Calculated properties

crystal; symmetry; case; method; conduction band minimum below the vacuum level [eV]
Sb2OSSe; No. 12; freestanding sheet, 1 ML; r2SCAN+D3(BJ)-ATM; 3.3